Calculated properties

ZrSi2 in Cmcm, Ar trapped at a vacancy of Si, the lowest of the inequivalent Si sites, Ar next to 12 Si and 4 Zr
functional: r2SCAN meta-GGA
remark: not checked against measurements; includes the vacancy's move to another kind of site
binding energy E_b between the vacancy and the Ar interstitial (zero-point vibrations omitted, positive if binding is favourable): 3.62 eV
ZPE-corrected binding energy of interstitial argon to the vacancy (positive for attraction): 3.64 eV

Mo3Al in Pm-3n, Ar bound to the Al vacancy, nearest neighbors of Ar: 12 Mo
functional: RPBE on rescaled r²SCAN geometries
remark: not checked against measurements
binding energy E_b between the vacancy and the Ar interstitial (zero-point vibrations omitted, positive if binding is favourable): 5.89 eV
trapping energy of interstitial argon at the vacancy (positive if trapping is favourable, including r2SCAN zero-point energy): 5.92 eV